crystal; space group; case; method; remark; E_f [eV]
EuHgSnS4; Ama2; point defect Sn_Hg^0, vs. pure elements, 28 atoms/cell; hybrid DFT (HSE06); doubtful: it includes the strain energy of another functional's geometry; 0.26